Calculated properties

[PBEsol] orthorhombic TiWMoCo (Imm2): bulk modulus = 218 GPa
[PBEsol] rhombohedral SrTiH4 (R-3m): bulk modulus = 74 GPa
[PBEsol] trigonal Co7SnAl4 (P-3m1): bulk modulus = 174 GPa
[MACE-MPA-0 (machine-learned potential)] orthorhombic scandium monosilicide (Pnma): bulk modulus = 94 GPa